Calculations on CdS in No. 187 with r2SCAN+rVV10 yield a ΔEf of -0.54 eV atom⁻¹. In experiments on CdS (P63mc), the formation enthalpy is -161.9 kJ/mol (single crystal, 298 K).
Calculations on Ge5Si9 in No. 160 with GGA-PBEsol (remark: doubtful: the gap is so narrow that the bands may be inverted) yield an electron band mass of 0.27 m0.